Simulation summary

Calculations on Al$_4$TeSe$_2$S (P3m1) with PBE+D3(BJ) yield a computed direct band gap of 1.328 eV. With r2SCAN, we obtain for Pt$_7$PdGeSi$_7$ (Pm) (biaxial ε$_∥$ = +3%, (001) plane) a density of states N(E) averaged over approximately E$_F$ ± 0.4 eV of 0.245 states/eV per atom, an E$_{strained}$ − E$_{unstrained}$ of 20.93 meV/atom and an average in-plane stress (tensile positive) of 6.845 GPa. Calculations on ScGa$_2$AlO$_6$ (P4/mmm) (at a pressure of 3 GPa) with PBEsol yield a density of states N(E) averaged over approximately E$_F$ ± 0.2 eV of 0.599 states/eV per atom. Calculations on HfVN$_2$ (P4/mmm) (ferromagnetic order) with r2SCAN yield a total magnetic moment per atom of 0.5 μ_B/atom. With HSE06, we obtain for PbCdSSe (Pmm2) a computed electronic band gap of 1.6 eV. Calculations on La2CH2 (I-4m2) (at 4 GPa) with SevenNet-l3i5+D3(BJ) (machine-learned potential) yield a cell volume per atom of 23 Å³ per atom. Calculations on ScGaTe$_2$H$_2$ (Pmm2) with PBEsol yield a heat of formation of -0.4 eV atom⁻¹. With LAK, we obtain for TaMo7N8 (P3m1) a density of states N(E) averaged over approximately E$_F$ ± 0.4 eV of 0.419 states/eV per atom. Calculations on BaMgTi2O6 (Pmm2) with PBEsol yield a computed electronic band gap of 2.6 eV. With PBEsol, we obtain for a two-dimensional crystal of RuFeCTe a cell parameter a of 2.925 angstrom, a unit-cell edge length b of 5.207 angstrom, a ⟨d$_{NN}$⟩ of 2.166 angstrom and a thickness t measured between outermost atomic centres of 5.817 angstrom. With PBE, we obtain for Ta$_3$V$_7$Ge$_6$ (P$\bar{6}$2m) (under biaxial strain of +4.5% in the (10$\bar{1}$0) plane, other dimensions fixed) a computed electronic band gap of 0.0 eV. With PBE+D3(BJ), we obtain for TaMoS4 (Cm) (-0.75% biaxial strain in the (100) plane) a density of states N(E) averaged over approximately E$_F$ ± 0.2 eV of 0.455 states/eV per atom, an E$_{strained}$ − E$_{unstrained}$ of 1.810 meV/atom and an average in-plane stress (tensile positive) of -2.038 GPa. Calculations on HfTiPtSe$_6$ (P3m1) with PBE+D3(BJ) yield a cell parameter a of 3.660 angstrom, a cell parameter along the c axis of 16.95 angstrom, a density of 7.562 g/cm3, a ⟨d$_{NN}$⟩ of 2.580 angstrom, a d$_{min}$(Pt–first shell) of 2.500 angstrom and a largest Pt–ligand distance in the first coordination shell of 2.505 angstrom. With PBE+D3(BJ)+SOC, we obtain for LiPb (P-6m2) a density of states N(E) averaged over approximately E$_F$ ± 0.2 eV of 0.335 states/eV per atom. With LDA, we obtain for CdZn$_3$Se$_4$ (Cm) (at a pressure of 12 GPa) an electron effective mass of 0.11 m_e. Calculations on NaLaCrO$_4$ (P4/nmm) with r2SCAN yield a largest atomic spin magnetic moment of 2.020 μB.